Calculated properties

Calculations on the gas-phase dissociative ionization e⁻ + AsMe2 → AsMe + CH3⁺ + 2 e⁻ with CCSD(T)//ωB97X-D3(BJ) (remark: not checked against measurements) yield a thermodynamic energy threshold E_thr at 0 K of 12.29 eV.

With rev-vdW-DF2, we obtain for an ordered monolayer of the alkyne C14H26 (Si-H* + R-C≡CH → Si-CH=CHR*, R = dodecyl) on Si(111) with every atop Si site capped by one H atom (remark: not checked against measurements; a small difference, which magnifies errors) a reaction energy per additional molecule as coverage goes from 3.13 to 3.91 nm⁻² (negative if favourable) of -3.4 eV and a reaction energy per additional molecule as coverage goes from 3.91 to 5.21 nm⁻² (negative if favourable) of -0.8 eV.

Calculations on Pca2₁ ZrO2 with 6.25% Ti on the cation sites (ε = -1% (biaxial), (111) film, Zr30Ti2O64 SQS supercell, uniform P reversal, spacer and polar layers trading places) with DFT-LDA (remark: not checked against measurements) yield a polarisation switching barrier of 38.4 meV per formula unit, an energy of the switched state relative to the initial state, with the dopant sites unchanged of 0.0 meV per formula unit and a spontaneous polarisation along c, taken as half the switched charge of 59.6 μC/cm2.

With ωB97M-V/C-PCM//B3LYP-D4, we obtain for the oxidative attack of H2O2 on the Ge–Si bond of the GeH(GeH3)2–SiH3 cluster model of SiGe in water (3 additional explicit water molecules, 1 M etchant, single-step oxidation, alternative to the lowest pathway found) (remark: this method missed its lab check; ωB97M-V's barriers for Ge and SiGe are far above those from measured etch rates) an activation free energy at 25 °C (largest rise from the reactants or any earlier minimum) of 145.6 kJ/mol.

With r²SCAN+rVV10 with PBEsol's Born charges and ε∞, we obtain for anatase TiO2 with 1 Ti replaced by Hf in a supercell of 8 formula units (monodomain epitaxial (101) film, misfit strain 0%, P-42m symmetry, ideal anatase cell setting, at 0 K and constant strain) (remark: this method missed its lab check) a ΔD/(ε0 ΔE) normal to the film between E = ±1 MV/cm of 62.4, an electric-field-induced polarisation at 1 MV/cm along the stiffer of the two film-normal directions of 5.31 μC/cm2 and an energy density ∫E dP on charging to 1 MV/cm in the stiffer of the two out-of-plane directions of 2.57 J/cm³.

With DFT-LDA, we obtain for the P21/c monoclinic phase of ZrO2 with Ba dopants at 3.12% of cation sites and charge-neutralizing O vacancies at 1.56% of sites (epitaxially strained to the (001) plane of the polar phase at +3% biaxial strain, in its own lowest-energy orientation, single Zr31BaO63 SQS) (remark: not checked against measurements) an energy relative to the polar orthorhombic Pca2_1 film of -84.7 meV per formula unit.

Calculations on a parallel bilayer of GaSe-type AlS on H-MoTe2 in AbA CaaC stacking (stacking listed bottom to top, anions in uppercase, layers strained to a common in-plane lattice constant) with optB86b-vdW (remark: not checked against measurements) yield a VB edge position relative to E_vac on the upper side of -5.018 eV and a CBM vs. vacuum (top surface) of -4.274 eV.

With r²SCAN+rVV10, we obtain for a C atom (bonded to 3 C) of gaseous 1-isopropylcyclopentadiene (iPrCpH) (isolated molecule) a d_min(C–C) of 1.35 Å and a largest bond length d(C–C) of 1.50 Å.

With ωB97M-V/SMD//B3LYP-D4, we obtain for the second transition state in the aqueous cleavage of the Si-O bond of Si(OH)3-OSn(OH)3 (a cluster model of a silicate of Sn) by HF with H3O⁺ (3 further explicit waters, etchant at 1 mol/L, its parts already together, associative path; at this point: 2 H transfers) a Wiberg bond index of the Si–O bond to the leaving group of 0.57, an intrinsic atomic orbital partial charge on the central silicon atom of 1.90 e and a q_IAO(leaving O) of -1.01 e.

Calculations on an O atom (bonded to 1 In and 2 Ga; 3.31 Å from the defect) at interstitial H (charge +1; as a hydroxyl; nearest metals Ga at 2.6 Å, In at 2.8 Å, Ga at 2.9 Å, Zn at 3.0 Å and Zn at 3.4 Å) in underdense amorphous InGaZnO4 of density 4.75 g/cm³ with LAK on r²SCAN geometries (remark: such values missed their lab check; a learned potential made the glass) yield a ¹⁷O quadrupolar coupling constant C_Q of 3.76 MHz.

With rev-vdW-DF2, we obtain for the reaction Ti(N(CH3)2)2Cl2* + H* → Ti(N(CH3)2)2Cl* + HCl* on Al-terminated Al3Ti(110) a Ti-Cl bond length in the transition state (breaking bond) of 3.48 Å, a dTS(Cl-H), forming bond of 1.43 Å, an abs(ν_imag) at the TS, rigid slab of 96 cm⁻¹, a Bader charge on the adsorbate in the transition state (net) of -1.37 e and a ZPE(TS) − ZPE(reactant state) of -0.06 eV.

With HSE06 (relaxed in HSE06), we obtain for F interstitial in 5:1:6 (In:Ga:Zn) amorphous In-Ga-Zn oxide (site where it relaxes to a fluoride ion in the -1 charge state, d(F–Zn) = 1.95, 2.10, 2.32 Å, EF = EC, μ_F = ½E(F2)) (remark: a learned potential made the glass; not checked against measurements; one site in one model) an energy of formation for charge state -1 of -2.95 eV.

Calculations on SiClF3 adsorbed on Ru/Si-terminated CsCl-type RuSi(110) with RPBE//rev-vdW-DF2 (remark: the same calculation in rev-vdW-DF2 missed its lab check) yield a ΔE_ads (negative for stable adsorption) of 0.17 eV and a formation energy with HF(g), SiH4(g), HCl(g) and H2(g) as reference species of -3.99 eV.

With optB88-vdW//rev-vdW-DF2, we obtain for Ta(CH3)(NH3)Cl2* dissociation to Ta(CH3)(NH2)Cl2* + H* over ε-TaN(10-11) with N termination (remark: this method puts whole depositions too far uphill) a ΔE_rxn (species adsorbed separately) of -1.46 eV.

Calculations on the oxygen self-interstitial in monoclinic HfO2 (charge +2, atom: Hf with 8 O at 2.04 to 2.27 Å, 2.3 Å from the defect) with HSE06 ΔSCF on r²SCAN geometries (remark: such values missed their lab check, which had only other elements; the frozen core may make Hf's shifts 10 to 20% too large) yield a Hf 4f core-level shift relative to the perfect crystal of 0.82 eV.

Calculations on the aqueous cleavage of the Si-N bond of Si(NH2)2(OH)-NHSiH3 (a cluster model of silicon nitride) by water (helped by H3PO4) (3 further explicit waters, etchant at 1 mol/L, associative path) with ωB97M-V/SMD//B3LYP-D4 (remark: this method missed its lab check; the vibrations don't confirm a saddle) yield a Gibbs free energy change at 25 °C from the separated reactants to transition state 1 (Si-O bond-forming step) of 14.4 kJ/mol.

With r²SCAN+rVV10, we obtain for a cluster of 3 Au atoms on the clean β-Si3N4(0001) surface (no chemical reaction with the support) (remark: this method missed its lab check; the surface is metastable, as it has a lower form; the flat form isn't level) an energy of the heaped or upright form less the flat-lying form of 0.85 eV.

Calculations on a surface Co atom (bonded to 9 Co, and to F of the adsorbate; level with the adsorbate-free surface's top heavy atom; one of 6 alike) beside reacted ClF3 (split into Cl (on Co) and 3 × F (on Co)) on bare Co(0001) surface (areal coverage of 1.19 per square nanometer) with r²SCAN ΔSCF on r²SCAN+rVV10 geometries (remark: its lab check passed, but had no case like this; its calibration, in a metal, may not carry over; other products may be lower; about the mean of a spin-split line) yield a Co 2p3/2 binding energy (referenced to the Fermi level, calibrated to one measured line) of 778.33 eV.

With harmonic transition-state theory on RPBE//rev-vdW-DF2, we obtain for the fragmentation of adsorbed Ta(CO)2 into Ta(CO) and CO adspecies on Si-terminated TaSi2(10-12) (remark: the surface itself rearranges; the barrier may be too low, as DFT didn't follow the whole path) a log10 of the backward rate constant in site⁻¹ s⁻¹ at 300 °C and unit coverages of 10.1.

Calculations on anatase TiO2 co-doped with 2 Al substituting for Ti and 2 interstitial H per 8 formula units (relaxed to zero stress, lowest-energy configuration sampled, SG P21, axes as in ideal anatase, a ≤ b) with DFT-LDA (remark: not checked against measurements) yield a cell length a of 3.675 Å, a unit-cell dimension b of 3.675 Å, a lattice constant c of 9.560 Å, a volume per formula unit of 32.28 Å³ and a largest deviation of α, β or γ from 90° of 0.2 deg.

With r²SCAN+rVV10 on rescaled rev-vdW-DF2 geometries, we obtain for Ni_Si in TiSi2(111) (C54 phase, Si termination, depth 4.4 Å) (a < b < c setting) (remark: the same calculation in rev-vdW-DF2 missed its lab check on pure metals; the clean surface is partly reconstructed) a substitution energy relative to bulk Si and ferromagnetic bulk Ni of 0.72 eV.

With DFT-LDA, we obtain for wurtzite GaN with Mg on 8.33% of the cation sites and Ti on 8.33% of the cation sites ((0001) film at +2% biaxial strain, one quasi-random Ga40Mg4Ti4N48 cell) (remark: not checked against measurements) a √(C33^D/ρ) of 7.52 km/s.

Calculations on the ligand transfer F* + Hacac → acac* + HF, which hands acac to a top Al atom (originally bonded to 2 O and 2 F) on amorphous Al2O3 film surface carrying 7.2 fluorine atoms per nm² (lateral cell area of 1.11 nm²) with transition-state theory on RPBE//r²SCAN+rVV10 (remark: r2SCAN+rVV10 missed its lab check on barriers; a higher saddle may lie on the way; one patch of a glass that a learned potential made; the barrier may be largely the molecule's release from another site; the surface is metastable, as it has a lower form) yield a log10 of the rate of passing over the activation barrier in s⁻¹ per available site, gas reactant at 1 Torr, 350 °C of -4.7, a log10(k/s⁻¹) from the adsorbed state at 150 °C of -2.7, a log10(k/s⁻¹) from the adsorbed state at 250 °C of 0.2 and a log10(k/s⁻¹) from the adsorbed state at 350 °C of 2.2.

With r²SCAN+rVV10, we obtain for a Pbcn ZrO2 (111) slab in vacuum (5 cation layers) (planes indexed using lattice constants 5.0, 5.6, 5.2 Å, after adsorption of 2 H2O on each face of the 48 Å² cell) (remark: the same calculation in HSE06 missed its lab check; the Pbcn crystal isn't quite a minimum; it may have no barrier to the lower form; sensitive to the arrangement of H; only metastable; the k-mesh can miss a band edge) an ionisation energy from the bulk band edge (mean of both faces) of 7.61 eV.